Simulation summary

- wurtzite GaN (P63mc), Sn on Ga's site next to interstitial N, in its lowest form at each charge: HSE06 (remark: the pair may not be bound; not checked against measurements) relaxation volume for q = +1, E_F at the VBM 18.7 Å^3, relaxation volume in charge state +1 with the Fermi level at the conduction band minimum 24.8 Å^3, formation energy shift per percent of tensile biaxial (001) strain, q = +1, at E_F = E_V -434 meV/%, dE_f/dε for uniaxial stress ∥ [100] (ε > 0 in tension, q = +1, E_F = E_VBM, min. over orientations) -215 meV/%, max. dE_f/dε over orientations (uniaxial stress ∥ [100], tensile ε > 0, q = +1, E_F = E_VBM) -76 meV/%
- HfSiO₄ (I4₁/amd), complex of B at the Si position and N at the O position, lowest-energy configuration for each charge state: r2SCAN (remark: the pair may not be bound; not checked against measurements) relaxation volume for q = -2, E_F at the VBM -1.9 Å^3, relaxation volume in charge state -2 with the Fermi level at the conduction band minimum -9.8 Å^3, formation energy shift per percent of tensile biaxial (001) strain, q = -2, at E_F = E_V 34 meV/%, dE_f/dε for uniaxial stress ∥ [100] (ε > 0 in tension, q = -2, E_F = E_VBM, min. over orientations) 14 meV/%, max. dE_f/dε over orientations (uniaxial stress ∥ [100], tensile ε > 0, q = -2, E_F = E_VBM) 18 meV/%